1. hexagonal Ti₂InN (P6₃/mmc, no. 194): SG4 mean density of states in a window of roughly ±0.4 eV centred on EF 0.517 states/eV per atom